{"formula": "HfTa2Ir9", "sg": "P4/mmm, tetragonal", "xc": "r2SCAN", "remark": "metallic, and in good metals electrons carry most of the heat", "K/G": 1.60, "longitudinal sound velocity [km/s]": 5.39, "transverse sound velocity [km/s]": 3.14, "mean sound velocity vm [km/s]": 3.49, "θD [K]": 421, "κL,min [W m-1 K-1]": 1.1}
{"formula": "TiRuGe", "sg": "P-62m", "xc": "r2SCAN", "shear modulus [GPa]": 83.0, "Young's modulus E [GPa]": 219, "ν": 0.32, "crystal density [g/cm^3]": 8.22, "B [GPa]": 199, "elastic anisotropy index Aᵁ": 0.10}
{"formula": "RbAg2U2S6", "sg": "P-1, triclinic", "xc": "r2SCAN+rVV10", "atomic volume [Å³ per atom]": 25.5}
{"formula": "Rh2PtSn2", "sg": "Cmc21", "xc": "r2SCAN", "ρλ figure of merit along the worst transport axis [×10⁻¹⁶ Ω m²]": 30.4}